Computed values

Calculations on orthorhombic CaYRhGa (Amm2, #38) with DFT (r2SCAN) yield a (ρλ)_max (worst transport axis) of 19.1 ×10⁻¹⁶ Ω m². Calculations on monoclinic PTO (PbTiO3) (P2/c, #13) with hybrid DFT (HSE06) yield a calculated direct band gap of 4.06 eV, a calculated E_gap with SO coupling of 3.72 eV and a calculated lowest direct bandgap including spin-orbit interaction of 4.02 eV. With r2SCAN+U, we obtain for rhombohedral Sr4CoO6 (R-3c, #167) a volume of 14 Å³ per atom. With r2SCAN+rVV10, we obtain for orthorhombic Cs2PdWSe4 (Fddd, #70) a formation energy per atom of -0.9 eV per atom. With DFT (r2SCAN), we obtain for tetragonal Au2SnSb (P4/mmm, #123) an Im ε_inter at ħω = 3 eV of 6.1 and an Im ε_inter at ħω = 5 eV of 2.9. With r2SCAN+rVV10, we obtain for monoclinic K2Pa2PuTe6 (C2/m, #12) a saturation magnetization of 0.22 T and a DOS spin polarization at EF of 100 %. Calculations on Cu5AgAu4 (Pmmm) with DFT (r2SCAN) yield a volume of 14 Å³ per atom. Calculations on tetragonal LiPaAsO (P4/nmm, #129) with DFT (r2SCAN) yield an As 4p orbital occupancy per atom of 4.0, an EF-referenced center of mass of the occupied As 4p partial DOS of -2.81 eV, an O 2p orbital occupancy per atom of 4.6 and an EF-referenced center of mass of the occupied O 2p partial DOS of -6.43 eV. Calculations on La4PdPt3 (Pmm2) with DFT (r2SCAN) yield a reflectivity for light of wavelength 450 nm of 45 %, a reflectivity for light of wavelength 550 nm of 42 %, a reflectivity for light of wavelength 633 nm of 45 % and a reflectivity for light of wavelength 650 nm of 45 %. With DFT (r2SCAN), we obtain for rhombohedral MgHf3Fe8 (R3m, #160) a μ_Mg of -0.18 μB. Calculations on calcium ferrite (CaFe2O4) with r2SCAN+U yield an average QTAIM atomic volume of Ca of 10.8 Å³, an average QTAIM atomic volume of Fe of 7.7 Å³ and an average QTAIM atomic volume of O of 12.1 Å³. With DFT (r2SCAN), we obtain for tetragonal Ba2NpO4 (I4/mmm, #139) an E_above_hull of 15 meV/atom, an E_coh per atom of 6.05 eV per atom, a theoretical density of 7.21 g cm⁻³ and a formation enthalpy with spin-orbit coupling of -3.227 eV per atom. With DFT (r2SCAN), we obtain for cubic ScPdAgAl (F-43m, #216) a Sc 3d orbital occupancy per atom of 1.8, an EF-referenced center of mass of the occupied Sc 3d partial DOS of -2.41 eV, a Pd 4d orbital occupancy per atom of 9.3, an EF-referenced center of mass of the occupied Pd 4d partial DOS of -3.50 eV, an Ag 4d orbital occupancy per atom of 9.7 and an EF-referenced center of mass of the occupied Ag 4d partial DOS of -5.75 eV. Calculations on KLuS2 (R-3m) with DFT (r2SCAN) yield an n-type DOS effective mass of 1.4 m_0, a CB effective density of states at 300 K of 4.1e+19 per cm³, an E_CB2 − E_CB1 of 2.60 eV, a mh of 0.81 m_0, a mh* (DOS) of 1.7 m_0 and a Nv at 300 K of 5.4e+19 per cm³. Calculations on rhombohedral Zr6RuIn (R-3, #148) with DFT (r2SCAN) yield a Vzz at the Zr nucleus of 7.20 ×10²¹ V/m², an electric field gradient asymmetry η at the zirconium nucleus of 0.85, a modulus of the zirconium nuclear quadrupole coupling e²Qq/h of 30.7 MHz, a frequency of the uppermost Zr NQR line of 8.31 MHz, a Vzz at the Ru nucleus of -0.72 ×10²¹ V/m² and an electric field gradient asymmetry η at the ruthenium nucleus of 0.00. With r2SCAN+U shifted to the HSE06 gap, we obtain for trigonal Ca2VO3 (P-3m1, #164) a refractive index perpendicular to the c axis at 589 nm of 2.07 and a refractive index along the c axis at 589 nm of 2.14.